DFT results

Within DFT-PBE, Zr2TiNbC2Si2 (#25) (biaxially strained by +1.6% in the (010) plane, cell otherwise fixed) is found to have a density of states within about 0.2 eV of the Fermi level of 0.547 states/eV per atom.
A sheet of In2ClBr (+3% biaxial strain in its plane) was studied in DFT-PBEsol, where its calculated smallest direct gap equals 2.165 eV.
ordered W0.75Mo0.25O3 (#148) was studied in DFT-PBE, where its calculated band gap equals 0.40 eV.
CoNi3Cu8 (#221) (biaxially strained by -2.4% in the (110) plane) was studied in DFT-PBE, where its density equals 7.512 g/cm³, its mean distance to the nearest neighbour equals 2.355 Å, its shortest distance from Co to its first shell of neighbours equals 2.366 Å, its longest distance from Co to its first shell of neighbours equals 2.399 Å and its strain normal to the (110) plane equals 3.445 %.